First-principles data

r2SCAN+rVV10 gives the ligand transfer F* + SnCl4 → Cl* + SnFCl3, which hands Cl to a top Zn atom (originally bonded to 5 F) on (110) ZnF₂ (1.65 nm² cell) a QTAIM charge of the reacting Zn atom in the transition state of 1.46 e, a QTAIM charge of the reacting F atom in the transition state of -0.77 e, a QTAIM charge of the reacting Sn atom in the transition state of 2.32 e and a QTAIM charge of the reacting Cl atom in the transition state of -0.61 e.